Calculated properties

Q: What does optB86b-vdW on r²SCAN geometries give for titanium impurity atoms dissolved in W (space group #223) (remark: the same calculation in r2SCAN missed its lab check on differences between solutes)?
A: The activation energy for vacancy-mediated diffusion at equilibrium, referenced to the most stable site is 6.44 eV.